First-principles data

- a free-standing (110) film of 12 cation layers cut from polar orthorhombic (Pca21) ZrO2, polar axis c, bare: r2SCAN+rVV10 (remark: not checked against measurements) effective co-ordination number of cation layer 1, counting inwards from each face and averaging the two 5.2, effective co-ordination number of cation layer 2, counting inwards from each face and averaging the two 6.6, effective co-ordination number of cation layer 3, counting inwards from each face and averaging the two 6.8, effective co-ordination number of cation layer 4, counting inwards from each face and averaging the two 6.8, effective co-ordination number of cation layer 5, counting inwards from each face and averaging the two 6.8, effective co-ordination number of cation layer 6, counting inwards from each face and averaging the two 6.8